Compound, System, Functional, Remark, Shortest F_ads–H_surf bond distance [angstrom]
XeF2 adsorbate on θ-TaN(0001) with 100% NH occupancy of the next N layer sites, "coverage 1.12 per nm², reacted: split into Xe (unbound) and 2 × HF (with H from the surface, unbound), 2 Xe-F bonds opened", rev-vdW-DF2, an idealized termination, 0.99